DFT results

We ran SevenNet-l3i5 (machine-learned potential) on KH₂NiPO₅ (100) (#31) (11.0 Å thick film) and found that its γ_surf is 0.43 J m-2.

When a neutral Cr-on-Nb antisite (next to 5 N) in Nb4Cr4CN3 (Amm2) (24-atom cell) is calculated with GGA-PBEsol, the DOS within ~0.4 eV of E_F is 0.493 states/eV per atom, the electron spin polarization in an energy window around E_F is 9.26 %, the net spin magnetisation per cell is 1.764 μB and the largest atomic spin magnetic moment is 1.678 μB.

We ran GGA-PBEsol on substitutional Cd on the Ga site (Cd(Ga)) in MgPd₂Ga (#123) (site fraction 1/8) and found that its DOS within ~0.4 eV of E_F is 0.396 states/eV per atom.

When Co₃AlSi₅ (#15) is calculated with GGA-PBEsol, the heat of formation is -0.54 eV atom⁻¹.

When MgCd₃Hg₃S₇ (#8) is calculated with GGA-PBEsol, the heat of formation is -0.56 eV atom⁻¹.

We ran HSE on the (10-10) surface of Hf6GaBi2 (P-62m) (13.1 Å film) and found that its calculated band gap is 0.00 eV.

We ran GGA-PBEsol on MgPdF₆ (10-10) (#148) (4.3 Å thick film) and found that its γ_surf is 0.72 J m-2.

When substitutional Mo on the Zn site (Mo(Zn)) in ZnGa₂O₄ (#141) (site fraction 1/4) is calculated with BLYP (remark: doubtful: the moment doesn't fit the electron count, so bands are partly filled on this k-mesh), the calculated largest eigenvalue gap in the neighborhood of the Fermi level is 2.300 eV and the calculated energy separation between the highest filled and lowest empty states is 0.000 eV.